Computed values

tetragonal LaAg2Si2(100) surface (No. 139), 8.5 Å film; r2SCAN; average distance from each atom to its closest neighbor: 2.601 Å; film thickness t from the outermost nuclear positions: 6.552 Å; smallest interatomic separation: 2.301 Å
IrCuO4 (I41md), (110) surface, 6.6 Å film; r2SCAN; average distance from each atom to its closest neighbor: 1.828 Å; film thickness t from the outermost nuclear positions: 7.126 Å; smallest interatomic separation: 1.734 Å
Y2RhGa3, (10-10)-oriented film, about 14 Å thick (on the ordered crystal's own axes), with Pb for the outermost Ga; PBEsol; average distance from each atom to its closest neighbor: 2.762 Å; z_max − z_min of the atomic positions: 13.56 Å; nearest-neighbour separation between a substitutional atom and the host film: 3.026 Å
monoclinic InGa2BAs4(010) surface (No. 8), 5.9 Å film; HSE06; average distance from each atom to its closest neighbor: 2.277 Å; film thickness t from the outermost nuclear positions: 4.588 Å; smallest interatomic separation: 2.043 Å
Fe5WSi4, (110)-oriented film, about 8 Å thick (on the ordered crystal's own axes), with Cr for the outermost Fe; PBEsol (remark: doubtful); average distance from each atom to its closest neighbor: 2.374 Å; z_max − z_min of the atomic positions: 6.316 Å; nearest-neighbour separation between a substitutional atom and the host film: 2.346 Å
orthorhombic Sr3Al2SnGe(100) surface (No. 44), 4.3 Å film; r2SCAN; average distance from each atom to its closest neighbor: 2.821 Å; film thickness t from the outermost nuclear positions: 3.385 Å; smallest interatomic separation: 2.365 Å
tetragonal Pd4Ni(101) surface (No. 139), 8.1 Å film; r2SCAN; average distance from each atom to its closest neighbor: 2.600 Å; film thickness t from the outermost nuclear positions: 7.478 Å; smallest interatomic separation: 2.513 Å
tetragonal La2Ni2In(100) surface (No. 127), 3.8 Å film; r2SCAN; average distance from each atom to its closest neighbor: 2.519 Å; film thickness t from the outermost nuclear positions: 3.023 Å; smallest interatomic separation: 2.445 Å
monoclinic ScHf5C6(010) surface (No. 12), 4.9 Å film; r2SCAN; average distance from each atom to its closest neighbor: 2.260 Å; film thickness t from the outermost nuclear positions: 3.228 Å; smallest interatomic separation: 2.235 Å
cubic VRuIrGa(110) surface (No. 216), 8.5 Å film; r2SCAN; average distance from each atom to its closest neighbor: 2.498 Å; film thickness t from the outermost nuclear positions: 6.991 Å; smallest interatomic separation: 2.377 Å
hexagonal MgLaAg2(10-10) surface (No. 194), 8.3 Å film; r2SCAN; average distance from each atom to its closest neighbor: 2.904 Å; film thickness t from the outermost nuclear positions: 6.542 Å; smallest interatomic separation: 2.790 Å
orthorhombic CaAuZn3(110) surface (No. 63), 10.2 Å film; r2SCAN; average distance from each atom to its closest neighbor: 2.638 Å; film thickness t from the outermost nuclear positions: 8.343 Å; smallest interatomic separation: 2.505 Å